Simulation summary

## a shorted capacitor of wurtzite Al0.67Sc0.33N (0001) between Ti-ended TiN(111) electrodes, 8 cation planes thick, ordered alloy with zigzag chains of the rarer cation, rock-salt TiN strained to fit the film, single domain, with In in place of all the outermost cations at its top interface, polarized away from the top interface
r2SCAN+rVV10 results
remark: not checked against measurements
mean bulk cation–anion polar displacement along the out-of-plane direction: 0.50 Å